DFT results

compound	case	theory	shortest bond from adsorbate O to surface Ru [Å]
benzaldehyde adsorbed on bare Ru(0001)	associative (non-dissociative) adsorption at 0.99 nm⁻²	vdW-DF2	2.16